Simulation summary

vanadium aluminum carbide in P6₃/mmc, No. 194, Geᵢ defect / DFT (r2SCAN) / magnetic moment on the Ge atom 0 μB / relaxation volume ΔV_rel 15.5 Å^3 / d_min(Ge-Al) 2.25 Å / d_min(Ge-V) 2.67 Å
niobium disilicide in P6₂22, No. 180, germanium interstitial migration / DFT (r2SCAN) / μ(Ge) in the lowest-energy state 0 μB / ΔV_rel (ground state) 19.8 Å^3 / nearest germanium-silicon separation in the lowest-energy state 2.48 Å / nearest germanium-niobium separation in the lowest-energy state 2.61 Å
NbB2 in P6/mmm, added Ge atom, having taken the site of one B, which it pushed off / DFT (r2SCAN) / magnetic moment on the Ge atom 0 μB / relaxation volume ΔV_rel 22.1 Å^3 / d_min(Ge-B) 1.99 Å